First-principles data

crystal; space group; case; functional; remark; SHR in charge state +1, from the geometry of charge state 0; effective vibrational energy ħΩ of the charge +1 state along the +1/0 configuration coordinate [meV]; SHR in charge state 0, from the geometry of charge state +1; effective vibrational energy ħΩ of the charge 0 state along the +1/0 configuration coordinate [meV]; PL FWHM (0 K, hole capture, initial charge 0) [eV]
alpha-Al2O3; R-3c; nickel interstitial, net magnetization 1 μB (q = +1), 0 μB (q = 0); r²SCAN; "one vibration describes it poorly; such values missed their lab check"; 75; 25; 61; 30; 0.57